Simulation summary

Compound	Symmetry	Functional	Remark	Result
Ba3IrO5	P4bm	r²SCAN+rVV10	the magnetic order is undecided	highest magnetic moment on any atom 1.14 Bohr magnetons; spontaneous magnetization 0.22 T; energy advantage of parallel spin alignment over the best alternative arrangement 0.0 meV per magnetic atom
tetragonal calcium zinc uranium oxide (CaZnUO5)	I4/mmm	r²SCAN	-	magnetization M 0.00 Bohr magnetons per atom